Computed values

formula, space group, system, functional, remark, result
ScPd4Au3(100) slab, "I4/mmm, no. 139", 8.2 Å thick film, DFT-r2SCAN, -, mean distance to the nearest neighbour 2.745 Å; distance between the film's outermost nuclei 6.268 Å; shortest distance between two atoms 2.686 Å
Sc3Pt2Sn3, "P-62m, no. 189", -, SOGGA, -, calculated band gap 0.00 eV
Al4PAs3, Pm, "neutral As interstitial, 32-atom cell", DFT-r2SCAN, -, net spin moment of the cell 1 μB; largest spin moment on one atom 0.199 μB
Cs2CaCdI6, -, "(10-10) surface slab, approximately 7 Å thick", DFT-r2SCAN, -, ionization energy 5.64 eV
BaZnGa, "Pnma, no. 62", "neutral V_Zn, 24-atom host supercell, chemical potentials taken from the elemental phases", PET-OMAD-S (machine-learned potential), -, defect formation energy 0.85 eV
SrPtIn(001) slab, "P213, no. 198", 3.5 Å thick film, vdW-DF3-opt1, doubtful: it includes the strain energy of another functional's geometry, surface energy 0.86 J/m2
RbNaO, "P4/nmm, no. 129", "neutral V_Na, 24-atom supercell", DD-r2SCANH, "doubtful: the run may have ended in a false, metastable or unconverged electronic or spin state", calculated widest gap near the Fermi level 3.609 eV; calculated gap between filled and empty levels 0.000 eV; largest spin moment on one atom 0.240 μB
LaIrSbO(100) slab, "P4/nmm, no. 129", 10.5 Å thick film, HSEsol+SOC, -, density of states within about 0.2 eV of the Fermi level 0.197 states/eV per atom